wurtzite GaN (P63mc), Be on Ga's site next to P on N's site, charge 0, spin 1/2, about Cs symmetry, nucleus: Ga with 3 N at 1.92 to 1.94 Å and 1 P at 2.24 Å, 2.24 Å from the atom with the most spin, mean of 2 alike by DD-PBE0 on HSE06 geometries (remark: the isotropic part lacks core polarization) -> gallium-69 contact hyperfine constant -37.6 MHz, b(⁶⁹Ga) (axial hf term, A∥ = a + 2b) 4.47 MHz